Simulation summary

With r²SCAN+rVV10 with HSE06 band edges, we obtain for a Hf_Mg center in ordered Mg0.75Cd0.25Te in P-43m (ordered alloy) a highest stable charge state of 2 e and a minimum stable charge q_min of -1 e.